First-principles data

Crystal  Space group  Theory  Mean distance between the calcium site and the 7 closest atoms [Å]
Ca2CuWO6  C2/m, No. 12  r2SCAN meta-GGA  2.495